Computed values

1. Rb2MoF7 (Pmn21): r2SCAN+U magnetic moment per atom 0.10 μB per atom
2. ScTi3In3 (P6_3/m, hexagonal): DFT-r2SCAN (remark: metallic, and in good metals electrons carry most of the heat) Pugh's ratio B/G 2.25, longitudinal speed of sound 4.67 km/s, transverse sound velocity 2.47 km/s, average elastic wave velocity vm 2.76 km/s, Debye temperature 302 K, minimum lattice thermal conductivity κ_min 0.72 W m⁻¹ K⁻¹
3. La6Co2Sb (Immm, orthorhombic), 121Sb Mössbauer effect: DFT-r2SCAN ⟨δ⟩ relative to InSb 0.93 mm/s
4. CuMg30MnO32 (P4/mmm): r2SCAN+U mean Bader atomic volume of copper 9.0 Å3, mean Bader atomic volume of magnesium 4.5 Å3, mean Bader atomic volume of manganese 8.8 Å3, mean Bader atomic volume of oxygen 14.0 Å3
5. La2Y3Se4 (Immm, orthorhombic): r2SCAN+rVV10 DOS(EF) 0.58 per eV per atom
6. CrRh5As (P4/mmm): DFT-r2SCAN maximum local spin magnetic moment μ_spin within a sphere 2.39 Bohr magnetons
7. TlCuPdCl6 (C2, monoclinic): r2SCAN+rVV10 valence-band separation Ev1 − Ev2 within the VBM spin channel 0.32 eV
8. MnNb4O12 (P1, triclinic): r2SCAN+U shifted to the HSE06 gap long-wavelength refractive index 2.27, optical permittivity ε_opt 5.16, real refractive index (589 nm) 2.36, static electronic birefringence 0.043, birefringence Δn at 589 nm 0.050, Abbe no. 19
9. monoclinic Ga2O3: DFT-r2SCAN stiffness coefficient c11 245 GPa, stiffness coefficient c12 126 GPa, stiffness coefficient c13 138 GPa, stiffness coefficient c22 354 GPa, stiffness coefficient c23 83.9 GPa, stiffness coefficient c33 356 GPa
10. C6H18N2O6P2 (P2_1/c, monoclinic): r2SCAN+rVV10 H–O nearest-neighbor distance 1.04 Å, H–N nearest-neighbor distance 1.06 Å, C–H nearest-neighbor distance 1.09 Å, P–O nearest-neighbor distance 1.51 Å
11. CoPt3O8 (R-3m, rhombohedral): r2SCAN+rVV10 maximum local spin magnetic moment μ_spin within a sphere 0.71 Bohr magnetons
12. Mn3W(PO4)6 (R3, rhombohedral): r2SCAN+U magnetic moment per atom 0.09 μB per atom
13. Cr3Ru (P4/mmm, tetragonal): DFT-r2SCAN magnetic moment on the ruthenium atom -0.32 Bohr magnetons
14. LaNpSn6 (P4/mmm, tetragonal): DFT-r2SCAN DOS(EF) 0.61 per eV per atom
15. Y3GeS2 (Immm, orthorhombic): DFT-r2SCAN (remark: metallic, and in good metals electrons carry most of the heat) Pugh's ratio B/G 1.46, longitudinal speed of sound 5.74 km/s, transverse sound velocity 3.44 km/s, average elastic wave velocity vm 3.80 km/s, Debye temperature 400 K, minimum lattice thermal conductivity κ_min 0.87 W m⁻¹ K⁻¹
16. La6IrPt5 (C2/m, monoclinic): DFT-r2SCAN mean Bader atomic volume of lanthanum 21.6 Å3, mean Bader atomic volume of iridium 31.7 Å3, mean Bader atomic volume of platinum 32.1 Å3
17. Ti4NiSi (P4/mcc): DFT-r2SCAN modulus of the nickel nuclear quadrupole coupling e²Qq/h 3.89 MHz, highest nuclear quadrupole resonance frequency of nickel 1.94 MHz, Vzz(Si) 3.78 ×10²¹ V/m², ηQ(Si) 0.00
18. CsBiMnCl6 (P312, trigonal): DFT-HSE06 computed band gap Eg 4.79 eV
19. CaInVCl6 (P312): r2SCAN+U+rVV10 magnetic moment per atom 0.22 μB per atom
20. Cs2UCl4F2 (P-1, triclinic): r2SCAN+U number of electrons in occupied 3p states per Cl atom 5.5, centroid of the occupied Cl 3p PDOS (E_VBM = 0) -2.53 eV, number of electrons in occupied 2p states per F atom 5.4, centroid of the occupied F 2p PDOS (E_VBM = 0) -4.86 eV
21. LaYAgAl (F-43m): DFT-r2SCAN number of electrons in occupied 4d states per Ag atom 9.7, band center ε_4d − EF of occupied Ag states -5.03 eV, number of electrons in occupied 3p states per Al atom 2.4, band center ε_3p − EF of occupied Al states -1.42 eV
22. Lu6Co30P19 (P-6, hexagonal): DFT-r2SCAN DOS(EF) 0.32 per eV per atom
23. TbCoSn2 (P-1, triclinic): DFT-r2SCAN incompressibility 80 GPa
24. Y3InTe (P2_1/m, monoclinic): r2SCAN+rVV10 reflectivity at 450 nm 40 %, reflectivity at 550 nm 40 %, reflectivity at 633 nm 45 %, reflectivity at 650 nm 45 %